Simulation summary

Calculations on tetragonal Ga3Sc2La (No. 123) (-1.6% biaxial strain in the (001) plane) with r2SCAN yield a strain component in the direction normal to (001) of 1.610 %. With HLE16, we obtain for Ca4H6BrCl (C2/m) (+1.5% biaxial strain in the (010) plane) a ⟨ε∞⟩ of 4.099 and a mean long-wavelength refractive index of 2.025. With SevenNet-l3i5 (machine-learned potential), we obtain for monoclinic Sr2SiF8 (No. 12) (+2% uniaxial strain along [001]) an atomic volume of 15.0 A^3/atom. Calculations on rhombohedral ordered SrTe0.25Se0.75 (No. 166) with r²SCAN+D3(BJ) yield a hole eff. mass (directional harmonic avg.) of 0.566 m_0. With PBEsol, we obtain for hexagonal Al3Cu2La (No. 191) (remark: without LO-TO splitting) a highest Γ-point phonon frequency of 416 cm^-1. With PBEsol, we obtain for SrMg2AsP (P-3m1) (2 + 2 superlattice) a formation energy from the elements of -0.96 eV atom⁻¹. With PBEsol, we obtain for tetragonal Co6Ti4ScLu (No. 139) (at 2.5 GPa) a magnetic moment of 0.04 μB/atom. With PBEsol, we obtain for rhombohedral AlScPAs (No. 160) (+1% biaxial strain in the (11-20) plane) a ΔE vs. the undeformed cell of 1.620 meV per atom and a mean in-plane stress σ∥ (positive = tensile) of 1.093 GPa.